DFT results

HSE06@PBE gives Zr2PbBaO6 [Amm2, no. 38] a computed band gap of 5.23 eV.